DFT results

ilmenite NiTiO3, O-site Cl, 1 in every 24 substituted by DD-r2SCANH (remark: not the ground state) => computed widest gap near the Fermi level 2.625 eV, computed gap between filled and empty levels 0.724 eV, net spin moment of the cell 15 μB, largest spin moment on one atom 1.726 μB
Ba2Au6Ge3 (P31m), neutral Ge on the Au site (4-fold site), cell size N_atoms = 33 by HSE06 => density of states within about 0.4 eV of the Fermi level 0.338 states/eV per atom